Crystal, Space group, Method, V/N [Å³ per atom]
LaLuF₆ (lanthanum lutetium fluoride), P2/m, SCAN, 15.3